near-interfacial O_i defect in an a-Al$_{2}$O$_{3}$/a-SiO$_{2}$ stack, 2.7 Å from interface 1 in a-Al$_{2}$O$_{3}$, coordinated by 1 Al and 1 Si in the 0 charge state and by 3 Al in the -2 charge state
functional: HSE06
remark: one site in one model; a metastable level; the defect moves or rebonds away from this site; its depth differs with its charge; this method missed its lab check
ε(0/-1) − E$_{VBM}$, a-Al$_{2}$O$_{3}$: 2.01 eV
conduction band minimum of amorphous Al$_{2}$O$_{3}$ minus the (0/-1) charge transition level: 3.43 eV
ε(0/-1) − E$_{VBM}$, a-SiO$_{2}$: 2.53 eV
conduction band minimum of amorphous SiO$_{2}$ minus the (0/-1) charge transition level: 4.94 eV

near-interfacial O_i defect in an a-ZrO$_{2}$/a-Al$_{2}$O$_{3}$ stack, on the amorphous ZrO$_{2}$ side of interface 1 at 4.3 Å, 1 O + 2 Zr neighbours in the +2 state and 3 Zr in the -2 state
functional: HSE06
remark: one site in one model; a metastable level; its depth differs with its charge; this method missed its lab check
ε(-1/-2) − E$_{VBM}$, a-Al$_{2}$O$_{3}$: 1.57 eV
conduction band minimum of amorphous Al$_{2}$O$_{3}$ minus the (-1/-2) charge transition level: 3.86 eV